Computed values

revPBE predicts that HgZnSSe [R3m] (remark: doubtful: the gap is so narrow that the bands may be inverted) has a hole effective mass (harmonic mean over directions) of 0.087 m_0.

PBEsol predicts that ordered Ge0.5Si2.5N4 [Pm] (biaxially strained by -3% in the (001) plane) (remark: doubtful) has a hole effective mass (harmonic mean over directions) of 1.469 m_0 and a strain energy of 28.05 meV/atom.